## Rb2PbCuF6 in I4/m
r2SCAN+U results
magnitude of the Cu spin magnetic moment with spin-orbit coupling: 0.79 μ_B

## RbNbB2O6 in Pmn21
DFT-r2SCAN results
mean atoms-in-molecules (AIM) basin volume for Rb: 27.3 Å³
mean atoms-in-molecules (AIM) basin volume for Nb: 9.0 Å³
mean atoms-in-molecules (AIM) basin volume for B: 1.7 Å³
mean atoms-in-molecules (AIM) basin volume for O: 16.8 Å³

## KLuTa6Cl18 in R3
DFT-r2SCAN results
E_coh (SOC): 4.55 eV/atom

## K2IrBr4Cl2 in C2/m
r2SCAN+rVV10 results
abs(C_Q) for Cl: 39.7 MHz
highest Cl NQR frequency: 20.2 MHz